RuNi2Sn (space group Fm-3m) / GGA-PBE / density: 10.11 g/cc / mean nearest-neighbour distance: 2.620 Å / unit-cell edge length a: 6.050 Å / average distance from the Sn site to its 8 nearest neighbors: 2.620 Å
ReTe2 (space group P-3m1) / LDA / density of states N(E) averaged over approximately E_F ± 0.2 eV: 0.845 states/eV per atom / ⟨v_F⟩: 2.921 10⁵ m/s / spin polarization near E_F: 29.57 % / largest local magnetic moment (spin contribution): 0.826 μ_B / relative energy vs. the 2H polytype: 121.2 meV per atom
cadmium mercury telluride Cd₃HgTe₄ (space group Pm, monoclinic), +1.5% uniaxial strain along [010] / PBE+D3 / theoretical E_gap: 0.16 eV [experimental value: Cd0.75Hg0.25Te (alloy, F-43m): optical gap 1.03 eV (film, electrodeposited, annealed at 300 C, optical absorption)]
Ti2CS2 (space group I4/mmm), on the lattice of Hf2CS2 / optB88-vdW / density of states N(E) averaged over approximately E_F ± 0.2 eV: 0.518 states/eV per atom